DFT results

Calculations on an O atom (neighbours Ga at 1.84 Å (which has 4 O), Ga at 1.91 Å (5 O), Zn at 2.09 Å (4 O), In at 2.65 Å (6 O); 2.54 Å from the defect) at interstitial H (charge -1; as H on metal; nearest metals Zn at 1.8 Å, Zn at 2.0 Å, Ga at 2.0 Å, Ga at 2.8 Å and Zn at 3.1 Å) in non-crystalline InGaZnO4 formed by cooling at 3 kelvin per picosecond with LAK ΔSCF on r2SCAN geometries (remark: not checked against measurements; a learned potential made the glass; usually not the lowest form at this charge; without the cell's charged background, about 0.2 eV higher per unit of positive charge) yield a XPS chemical shift ΔE_b of the O 1s level relative to its mean in the defect-free film of -0.53 eV.